compound & symmetry & system & functional & remark & result & experimental value \\
\hline
Zr4C2SeS & P-6m2 & 1 + 1 superlattice & rSCAN & - & electronic density of states near the Fermi level (within about 0.4 eV) 0.237 states/eV per atom & - \\
ordered HfTa0.5Nb0.5CN & R3m & 1 + 1 superlattice & RPBE & - & electronic density of states near the Fermi level (within about 0.4 eV) 0.309 states/eV per atom & - \\
Ga3PAsSb & P3m1 & - & GGA-PBEsol & - & enthalpy of formation -0.2 eV atom⁻¹ & - \\
SrSO3 & P21/m & - & MACE-MPA-0 (machine-learned potential) & - & enthalpy of formation -2.3 eV atom⁻¹ & SrSO3 (phase not stated): formation enthalpy -1177 kJ/mol (298 K) \\
MoTe2 (molybdenum telluride) & - & isolated sheet, two layers, turned 180°, Te over Te & GGA-PBE & - & valence band maximum below the vacuum level 4.8 eV & - \\
Zn4SSeTe2 & P4mm & - & MACE-MPA-0 (machine-learned potential) & - & maximum zone-centre phonon frequency ω_max of the modelled cell 270.3 1/cm & - \\
HfCoNi intermetallic & P-4m2 & 2 + 2 superlattice & GGA-PBEsol & doubtful: it includes the strain energy of another functional's geometry & enthalpy of formation -0.4 eV atom⁻¹ & - \\
Cd2AsH & P4/mmm & - & MACE-MPA-0 (machine-learned potential) & - & average volume per atom 19 Å3/atom & - \\
ordered ScTa0.5Nb0.5Ru2 & P4/mmm & 1 + 1 superlattice & GGA-PBE & doubtful: it includes the strain energy of another functional's geometry & enthalpy of formation -0.5 eV atom⁻¹ & - \\
Sn4SSeTe2 & Pm & - & rev-vdW-DF2 & - & enthalpy of formation -0.4 eV atom⁻¹ & - \\
MnFe3Pt2Co2 & Amm2 & - & LDA & doubtful: it includes the strain energy of another functional's geometry & enthalpy of formation 0.0 eV atom⁻¹ & - \\
SnZnSe2 (tin zinc selenide) & - & isolated sheet, two layers, parallel, Se over Se & PBE+D3 & - & binding energy per unit area between the two layers 0.201 J/m² & - \\
TiSnO4 & P-421m & 2 + 2 superlattice & LDA & - & Voigt–Reuss–Hill shear modulus 102.7 GPa; Hill Young's modulus E_H 266.4 GPa; Poisson's ratio (Voigt–Reuss–Hill average) 0.297; longitudinal wave velocity of the polycrystalline aggregate 7.804 km s⁻¹; polycrystalline shear wave velocity 4.192 km s⁻¹; Debye temperature from elastic wave velocities 628.2 K & - \\
InSn & P3m1 & 2 + 2 superlattice & MACE-MPA-0 (machine-learned potential) & - & average volume per atom 28 Å3/atom & - \\
InTe (indium telluride) & - & isolated sheet & PBE+D3 & doubtful: it includes the strain energy of another functional's geometry & enthalpy of formation -0.3 eV atom⁻¹ & - \\
Bi2Te3 & - & sheet, two layers, parallel, Te over Bi & rSCAN & - & valence band maximum below the vacuum level 5.2 eV & - \\